low-density non-crystalline InGaZnO4 (mass density 5.24 g/cm³), Zn atom (bonded to 4 O; to 3 O without the defect; 2.83 Å from the defect) at an O vacancy (charge +2; the missing O was bonded to 1 In, 1 Ga and 1 Zn; nearest metals Ga at 2.1 Å, In at 2.4 Å, Zn at 2.4 Å, Zn at 2.8 Å and In at 3.2 Å)
functional: LAK on r2SCAN geometries
remark: such values missed their lab check; a learned potential made the glass
⁶⁷Zn quadrupole coupling C_Q (eQV_zz/h): -32.6 MHz

amorphous In-Ga-Zn oxide (In:Ga:Zn = 3:1:2), Zn atom (bonded to 4 O; 3.21 Å from the defect) at an O vacancy holding one H (charge +1; as H on metal; the missing O was bonded to 2 In and 1 Ga; nearest metals Ga at 1.8 Å, In at 2.2 Å, In at 2.4 Å, Ga at 3.4 Å and Zn at 3.5 Å)
functional: HSE06 on r2SCAN geometries
remark: such values missed their lab check; a learned potential made the glass
⁶⁷Zn quadrupole coupling C_Q (eQV_zz/h): 24.0 MHz

In-Ga-Zn oxide (amorphous, 1:3:6 metal atomic ratio), Zn atom (bonded to 4 O; to 5 O without the defect; 2.44 Å from the defect) at interstitial H (charge -1; as a hydroxyl; nearest metals Zn at 2.3 Å, Zn at 2.4 Å, Ga at 2.4 Å, Zn at 2.7 Å and Zn at 2.9 Å)
functional: r²SCAN
remark: such values missed their lab check; a learned potential made the glass; metals trap two of the electrons, and in HSE06 such forms are almost never as stable as charge +1
⁶⁷Zn quadrupole coupling C_Q (eQV_zz/h): -21.0 MHz
EFG asymmetry parameter η: 0.77

amorphous In-Ga-Zn oxide (In:Ga:Zn = 2:1:1), Zn atom (bonded to 4 O at 1.91 to 2.01 Å), defect-free, quenched sample 3
functional: HSE06 on r2SCAN geometries
remark: such values missed their lab check; a learned potential made the glass
⁶⁷Zn quadrupole coupling C_Q (eQV_zz/h): -18.0 MHz

In-Ga-Zn oxide (amorphous, 4:1:1 metal atomic ratio), Zn atom (bonded to 5 O at 2.02 to 2.22 Å) (the lower in coupling of 2 such), non-defective cell, melt-quench realization 4
functional: HSE06 on r2SCAN geometries
remark: such values missed their lab check; a learned potential made the glass
⁶⁷Zn quadrupole coupling C_Q (eQV_zz/h): -7.7 MHz

amorphous In-Ga-Zn oxide (In:Ga:Zn = 1:1:2), Zn atom (bonded to 4 O; 3.40 Å from the defect) at an O vacancy holding one H (charge +1; as H on metal; the missing O was bonded to 2 Ga and 1 Zn; nearest metals Ga at 1.8 Å, Ga at 2.1 Å, Ga at 3.2 Å, Zn at 3.4 Å and Zn at 3.4 Å)
functional: LAK on r2SCAN geometries
remark: such values missed their lab check; a learned potential made the glass; includes a lasting rearrangement of the glass
⁶⁷Zn quadrupole coupling C_Q (eQV_zz/h): -19.0 MHz

amorphous Ga-Zn oxide (Ga:Zn = 1:5), Zn atom (bonded to 4 O at 1.90 to 2.03 Å), defect-free, quenched sample 1
functional: HSE06 on r2SCAN geometries
remark: such values missed their lab check; a learned potential made the glass
⁶⁷Zn quadrupole coupling C_Q (eQV_zz/h): -26.0 MHz

In-Ga-Zn oxide (amorphous, 1:1:4 metal atomic ratio), Zn atom (bonded to 4 O; 3.53 Å from the defect) at interstitial H (charge +1; as a hydroxyl; nearest metals Zn at 2.5 Å, Zn at 2.5 Å, In at 2.6 Å, Zn at 2.7 Å and In at 2.7 Å)
functional: LAK on r2SCAN geometries
remark: such values missed their lab check; a learned potential made the glass; includes a lasting rearrangement of the glass
⁶⁷Zn quadrupole coupling C_Q (eQV_zz/h): 19.6 MHz

amorphous indium zinc oxide with an atomic In:Zn ratio of 1:5, Zn atom (bonded to 4 O at 1.93 to 2.00 Å) (the lower in coupling of 2 such), non-defective cell, melt-quench realization 2
functional: HSE06 on r2SCAN geometries
remark: such values missed their lab check; a learned potential made the glass
⁶⁷Zn quadrupole coupling C_Q (eQV_zz/h): -8.6 MHz

In-Ga-Zn oxide (amorphous, 2:3:1 metal atomic ratio), Zn atom (bonded to 3 O and 1 H; to 4 O without the defect; 1.70 Å from the defect) at an O vacancy holding two H (charge 0; as two H on metals; the missing O was bonded to 1 In and 2 Ga; nearest metals Ga at 1.8 Å, In at 2.1 Å, Ga at 2.5 Å, Zn at 3.3 Å and Ga at 3.4 Å)
functional: LAK on r2SCAN geometries
remark: such values missed their lab check; a learned potential made the glass
⁶⁷Zn quadrupole coupling C_Q (eQV_zz/h): 19.7 MHz

amorphous indium zinc oxide with an atomic In:Zn ratio of 1:3, Zn atom (bonded to 4 O; 2.64 Å from the defect) at interstitial H (charge -1; as H on metal; nearest metals Zn at 1.6 Å, Zn at 1.7 Å, Zn at 2.6 Å, Zn at 2.6 Å and Zn at 2.8 Å)
functional: LAK on r2SCAN geometries
remark: such values missed their lab check; a learned potential made the glass; usually not the lowest form at this charge; includes a lasting rearrangement of the glass
⁶⁷Zn quadrupole coupling C_Q (eQV_zz/h): 16.4 MHz

In-Ga-Zn oxide (amorphous, 5:1:6 metal atomic ratio), Zn atom (bonded to 5 O at 1.97 to 2.34 Å), non-defective cell, melt-quench realization 1
functional: r²SCAN
remark: such values missed their lab check; a learned potential made the glass
⁶⁷Zn quadrupole coupling C_Q (eQV_zz/h): 16.1 MHz
EFG asymmetry parameter η: 0.69